Simulation summary

DFT (LDA) predicts that the (11-20) surface of Au3Sb2 in R-3m (5.9 Å film) has a calculated energy gap of 0.00 eV.

DFT (LDA) predicts that the Sn_Al defect in AlAs (1 in 16) (remark: doubtful) has a cell spin magnetic moment of 0.083 μ_B and a largest local magnetic moment (spin contribution) of 0.010 μ_B.

DFT-r2SCAN gives Al5As4Sb in Imm2 a calculated largest spacing between adjacent energy levels near the Fermi level of 1.236 eV and a calculated occupied-unoccupied gap of 1.236 eV.

mBEEF predicts that the neutral V_N defect in ScMgNO in P4/mmm (32-atom cell, from the pure elements) has a formation enthalpy of 4.65 eV.

r2SCAN+D3(BJ) gives GaSe in P-6m2 a cell length a of 3.754 Å and a unit-cell edge length c of 16.07 Å. In experiments on it, a = 3.755 Å (ε).

SevenNet-l3i5 (machine-learned potential) gives GaAl3Zn2Se4S4 in P222 a transverse wave speed cT in a polycrystalline solid of 2.611 km/s and a Debye characteristic temperature from elastic data of 304.7 K.

PET-MAD-S 1.6 (machine-learned potential) gives Pd6CuAs in I4/mmm (remark: without LO-TO splitting) a highest-frequency Γ mode without LO–TO splitting of 225 cm-1.

PET-OMat-S (machine-learned potential) predicts that MgPb3S2SeTe in I4mm (remark: doubtful: the cell and its end members may not have kept one structure) has a Pb4S2SeTe–Mg4S2SeTe mixing energy (P4mm endmembers as reference) of 43.20 meV atom⁻¹.

DFT-PBEsol predicts that Ba4Cu4TeSSe4 in P-1 (remark: doubtful: it relaxed to a cell whose proportions differ from the given one's by over 8%) has a directionally averaged hole effective mass (harmonic mean) of 0.459 m_0 and a Ba2Cu2SSe2–Ba2Cu2TeSe2 mixing energy (C2/m endmembers as reference) of 19.54 meV atom⁻¹.

DFT-r2SCAN predicts that Co6NbTi5 in Immm has a density of electronic states g(E) within roughly 0.4 eV on either side of the Fermi level of 0.811 states/eV per atom.

r2SCAN+D3(BJ) predicts that AuSbS2 in P-1 has a cell length a of 5.438 Å, a b-axis length of 6.528 Å and a unit-cell edge length c of 6.571 Å.

DFT-r2SCAN predicts that PdRhAs(10-10) in P-62m (11.1 Å film) has a surface energy of 1.46 J m-2.

r2SCAN+SOC gives the N_C defect in Zr3C2S in P6_3/mmc (1 in 16) a substitution energy E_sub of -1.31 eV.

DFT-r2SCAN predicts that the (100) surface of CoPt3Ni2 in C2/m (19.4 Å film) has an average nearest-neighbour interatomic distance of 2.595 Å, a geometric slab thickness excluding atomic radii of 17.37 Å and a min. internuclear distance of 2.580 Å.

DFT (LDA) predicts that Ca6SrBaSe8 in Imm2 has a directionally averaged hole effective mass (harmonic mean) of 0.396 m_0.

DFT-HSE06 gives NiPdFe(100) in I4mm (5.2 Å film) (remark: doubtful: the result may have an error that comes from the set-up or the analysis) a largest local magnetic moment (spin contribution) of 3.435 μ_B.